First-principles data

| Compound | Symmetry | Functional | Result |
|---|---|---|---|
| Sr2Pd4GaAs3 | No. 115 | r2SCAN | mean Bader charge (Sr) 1.42 e; mean Bader charge (Pd) -0.48 e; mean Bader charge (Ga) 0.32 e; mean Bader charge (As) -0.41 e |
| Ca3Al2Si4 | No. 12 | r2SCAN | mean Bader charge (Ca) 1.36 e; mean Bader charge (Al) 1.69 e; mean Bader charge (Si) -1.86 e |
| ZnCrIrO6 | No. 102 | r2SCAN | mean Bader charge (Zn) 1.46 e; mean Bader charge (Cr) 2.08 e; mean Bader charge (Ir) 2.25 e; mean Bader charge (O) -0.97 e |
| ZrIr3B4 | No. 176 | r2SCAN | mean Bader charge (Zr) 1.89 e; mean Bader charge (Ir) -0.67 e; mean Bader charge (B) 0.03 e |
| CdZnS2 | No. 122 | r2SCAN | mean Bader charge (Cd) 0.93 e; mean Bader charge (Zn) 0.97 e; mean Bader charge (S) -0.95 e |
| EuMg3Ge3 | No. 63 | r2SCAN | mean Bader charge (Eu) 1.30 e; mean Bader charge (Mg) 1.53 e; mean Bader charge (Ge) -1.97 e |
| SrPd(SO4)2 | R-3 | r2SCAN | mean Bader charge (Sr) 1.73 e; mean Bader charge (Pd) 1.28 e; mean Bader charge (S) 4.05 e; mean Bader charge (O) -1.39 e |
| CaSn2O3 | Pnma | r2SCAN+rVV10 | mean Bader charge (Ca) 1.58 e; mean Bader charge (Sn) 1.29 e; mean Bader charge (O) -1.38 e |
| EuAuIn2 | No. 63 | r2SCAN | mean Bader charge (Eu) 1.29 e; mean Bader charge (Au) -1.29 e; mean Bader charge (In) 0.00 e |
| TmNi4In | No. 216 | r2SCAN | mean Bader charge (Tm) 1.51 e; mean Bader charge (Ni) -0.44 e; mean Bader charge (In) 0.26 e |
| WP5O15 | P21/m | r2SCAN+U+rVV10 | mean Bader charge (W) 3.01 e; mean Bader charge (P) 3.86 e; mean Bader charge (O) -1.49 e |
| CaPaNi2P2 | No. 164 | r2SCAN | mean Bader charge (Ca) 1.42 e; mean Bader charge (Pa) 1.73 e; mean Bader charge (Ni) -0.38 e; mean Bader charge (P) -1.20 e |
| Ag3Zn6Al | No. 11 | r2SCAN | mean Bader charge (Ag) -0.38 e; mean Bader charge (Zn) 0.07 e; mean Bader charge (Al) 0.72 e |
| K2TlAgF6 | No. 14 | r2SCAN | mean Bader charge (K) 0.90 e; mean Bader charge (Tl) 1.87 e; mean Bader charge (Ag) 0.83 e; mean Bader charge (F) -0.75 e |
| Sr2Rh4AgSn3 | P-4m2 | r2SCAN | mean Bader charge (Sr) 1.42 e; mean Bader charge (Rh) -0.84 e; mean Bader charge (Ag) -0.21 e; mean Bader charge (Sn) 0.25 e |
| PtOCl3 | P2/c | r2SCAN+rVV10 | mean Bader charge (Pt) 1.10 e; mean Bader charge (O) -0.27 e; mean Bader charge (Cl) -0.28 e |
| Pb2NiPuO8 | No. 65 | r2SCAN+U | mean Bader charge (Pb) 2.18 e; mean Bader charge (Ni) 1.40 e; mean Bader charge (Pu) 2.73 e; mean Bader charge (O) -1.06 e |
| Co2NiAl4 | No. 166 | r2SCAN | mean Bader charge (Co) -2.95 e; mean Bader charge (Ni) -1.34 e; mean Bader charge (Al) 1.81 e |
| Ba2In2O5 | No. 25 | r2SCAN | mean Bader charge (Ba) 1.56 e; mean Bader charge (In) 1.83 e; mean Bader charge (O) -1.35 e |
| Na2FeF6 | No. 139 | r2SCAN+U | mean Bader charge (Na) 0.93 e; mean Bader charge (Fe) 2.20 e; mean Bader charge (F) -0.68 e |
| Sr3La2Co4FeO15 | P1 | r2SCAN+U | mean Bader charge (Sr) 1.63 e; mean Bader charge (La) 2.18 e; mean Bader charge (Co) 1.70 e; mean Bader charge (Fe) 1.94 e; mean Bader charge (O) -1.20 e |
| Ca5Bi3O | No. 140 | r2SCAN+rVV10 | mean Bader charge (Ca) 1.40 e; mean Bader charge (Bi) -1.83 e; mean Bader charge (O) -1.52 e |
| MnSi | P21/c | r2SCAN | mean Bader charge (Mn) 0.16 e; mean Bader charge (Si) -0.16 e |
| La2Ni | No. 63 | r2SCAN | mean Bader charge (La) 0.80 e; mean Bader charge (Ni) -1.61 e |